Simulation summary

| formula | symmetry | system | functional | peak relaxation-time-normalized power factor at room temperature [×10¹⁰ W/(m K² s)] | peak relaxation-time-normalized power factor at 600 K [×10¹⁰ W/(m K² s)] | peak relaxation-time-normalized power factor at 900 K [×10¹⁰ W/(m K² s)] |
|---|---|---|---|---|---|---|
| Sr2YTaO6 | No. 87 | CB electrons | r2SCAN + SOC | 19 | 45 | 69 |